Computed values

| crystal | symmetry | case | theory | result |
|---|---|---|---|---|
| orthorhombic GeS | Pnma | -1.5% biaxial strain in the (100) plane | GLLB-SC | electron effective mass 0.26 m_e |
| InTe (indium monotelluride) | P6̄m2 | - | revPBE+D3 | elastic constant C44 14.96 GPa |
| Cd2HgSTe2 | P3m1 | - | PBEsol | elastic constant C44 12.31 GPa; Poisson's ratio (Hill average) 0.360; longitudinal speed of sound in a polycrystal 3.190 km/s; transverse speed of sound in a polycrystal 1.492 km/s; elastic Debye temperature 159.4 K |
| Si₁₁C | Pm | -0.5% biaxial strain in the (001) plane | GFN1-xTB (tight binding) | volume 19.8 Å³/atom |